formula & symmetry & system & method & remark & result \\
\hline
Sc4Al4SO11 & P1 & middle pair & r2SCAN+D3(BJ) & - & energy change ΔE on forming the pair from isolated defects -0.678 eV \\
PdNiIn$_2$ & Fm$\bar{3}$m & neutral Ni antisite on the Pd site (Ni$_\text{Pd}$), 32-atom cell, from the pure elements & MACE-MPA-0 (machine-learned potential) & - & energy of formation 0.8 eV \\
Pt2SnSi2 & P63/mmc & Ga substituting for Sn, 1 in 8 & BLYP & - & mean density of states in a window of roughly ±0.4 eV centred on E$_F$ 0.308 states/eV per atom \\
La$_2$Ni$_2$Ga & C2/c & (010) surface plane, 8.2 Å film & vdW-DF-C09 & - & mean density of states in a window of roughly ±0.2 eV centred on E$_F$ 0.815 states/eV per atom \\
Nb$_5$Cr$_4$Fe & P4/mmm & - & PBEsol & - & lowest zone-centre optic mode frequency (negative when imaginary) 46.70 1/cm \\
HfSSe & C2/m & atomically thin sheet, 1 layer & mTASK & - & valence band maximum below the vacuum level 6.2 eV \\
double perovskite NaLa$_2$RuO$_6$ & - & Rh replacing Ru (Rh$_\text{Ru}$), 1 in 4 & SevenNet-l3i5 (machine-learned potential) & not the ground state & energy of substitution 1.3 eV \\
Sr$_2$AgCu$_3$P$_4$ & P$\bar{4}$m2 & neutral Ag antisite on the P site (Ag$_\text{P}$) (site 1 of 3), 30-atom cell & r2SCAN & - & average outward displacement of the defect's nearest neighbors 0.198 Å; max. displacement of host atoms 0.220 Å \\
Al$_2$C & P$\bar{3}$m1 & Sn replacing Al (Sn$_\text{Al}$), 1 in 18 & HSE06 & doubtful: it includes the strain energy of another functional's geometry & energy of substitution 1.7 eV \\
ZrSn3Se8 & P2/m & - & HSE06+D3 & - & mean atomic volume 27 Å³ per atom \\
GaAl$_7$Sb$_4$As$_4$ & Pmm2 & - & PBEsol & - & E$_{form}$ -0.2 eV per atom \\
Ba$_4$SbBr$_5$ & C2/m & (110) surface plane, 9.5 Å film & r2SCAN & - & surface energy 0.3 J m-2 \\